Relaxed structures from a DFT study of the gas-phase protolysis Ti(CH3O)2I2 + CH3OH → Ti(CH3O)3I + HI

They can include metastable forms and fragments. Learned potentials proposed many of the starting structures.

A free molecule (2 C, 6 H, 2 I, 2 O and 1 Ti atoms, singlet), relaxed in ωB97X-D3(BJ):
13
pbc="F F F"
Ti 0.583 0.433 -0.926
C -0.589 -2.348 -0.832
H -1.43 -2.576 -1.506
H 0.111 -3.198 -0.827
H -0.973 -2.185 0.188
O 0.08 -1.198 -1.297
C -0.09 1.703 1.792
H -0.654 1.17 2.573
H 0.901 1.985 2.182
H -0.64 2.609 1.494
O 0.069 0.861 0.673
I 3.129 0.639 -0.984
I -0.496 2.104 -2.529

A free molecule (3 C, 9 H, 1 I, 3 O and 1 Ti atoms, singlet), relaxed in ωB97X-D3(BJ):
17
pbc="F F F"
Ti 0.66 -0.334 -0.075
C -1.37 -1.646 -1.87
H -1.346 -0.78 -2.552
H -2.414 -1.843 -1.576
H -0.976 -2.529 -2.399
O -0.594 -1.4 -0.72
C -0.288 -0.534 2.775
H 0.447 -1.006 3.447
H -1.042 -1.285 2.484
H -0.788 0.287 3.315
O 0.371 -0.021 1.641
C 0.884 2.574 -0.818
H 0.117 3.12 -1.39
H 0.811 2.861 0.245
H 1.879 2.854 -1.197
O 0.692 1.187 -0.975
I 2.958 -1.505 -0.334

The reactants' complex (3 C, 10 H, 2 I, 3 O and 1 Ti atoms, singlet), relaxed in ωB97X-D3(BJ):
19
pbc="F F F"
Ti 0.086 0.537 -0.03
C -1.057 -2.025 0.816
H -1.987 -2.437 0.394
H -0.354 -2.85 1.017
H -1.284 -1.504 1.76
O -0.477 -1.134 -0.116
C -0.513 1.987 2.57
H -1.05 1.576 3.44
H 0.501 2.297 2.874
H -1.062 2.857 2.174
O -0.416 1.005 1.57
I 2.64 0.709 0.493
I -1.463 2.36 -1.168
C 1.293 -0.881 -2.65
H 2.114 -1.158 -1.977
H 0.54 -1.683 -2.665
H 1.69 -0.698 -3.659
O 0.729 0.33 -2.124
H 0.069 0.713 -2.72
